LDA run on InCdGe in F-43m finished: density of states within about 0.2 eV of the Fermi energy = 0.567 states/eV per atom, mean carrier speed at the Fermi energy = 8.693 10⁵ m/s
GGA-PBEsol run on Al₂Ni in P2₁/m, +3.38% shear, axes [100] and [010] finished: density of states within about 0.2 eV of the Fermi energy = 0.432 states/eV per atom, strain energy = 0.969 meV per atom, σ_shear = 0.743 GPa
rVV10 run on SnPd₂Ge in Pmn2₁, uniaxial strain ε = -3% along [100] finished: density of states within about 0.2 eV of the Fermi energy = 0.282 states/eV per atom, uniaxial normal stress (compression negative) = -1.040 GPa
GGA-PBEsol run on MnPd in P4/mmm (remark: not the ground state) finished: density of states within about 0.2 eV of the Fermi energy = 0.436 states/eV per atom, mean carrier speed at the Fermi energy = 5.480 10⁵ m/s, DOS spin polarization near E_F = -40.42 %, largest single-site spin moment (m_max) = 3.873 Bohr magnetons, polarization-averaged intraband plasma energy = 6.121 eV, ħω_p,ab = 5.532 eV; vs lab value: MnPd (CuAuI type, P4/mmm): ordered moment 4.4 μB (for Mn, 298 K, neutron diffraction)
rVV10 run on Ge₂Au₂Te₅ in P-3m1, cell parameters taken from Ge₂Sb₂Te₅ (remark: doubtful) finished: density of states within about 0.2 eV of the Fermi energy = 0.812 states/eV per atom
r2SCAN+rVV10 run on Sn₂Au₃Ag₃ in P-6m2 finished: density of states within about 0.2 eV of the Fermi energy = 0.257 states/eV per atom
PBE+rVV10L run on W₂Hf₂C₃ in R-3m, uniaxial strain ε = +1.5% along [0001] finished: density of states within about 0.2 eV of the Fermi energy = 0.489 states/eV per atom
GGA-PBEsol run on WVO₄ in Cmmm (remark: not the ground state) finished: density of states within about 0.2 eV of the Fermi energy = 0.549 states/eV per atom, DOS spin polarization near E_F = 16.35 %